When C<sub>6</sub>H<sub>4</sub>ClNO (P2<sub>1</sub>, #4) (ε<sub>biax</sub> = +1% in the (100) plane) is calculated with r2SCAN+D4 (remark: doubtful), the electron effective mass m* is 4.41 m₀.
We ran r2SCAN+D3(BJ)-ATM on C18H12N4 (P-1) (at 1 GPa) and found that its electron effective mass m* is 1.03 m₀.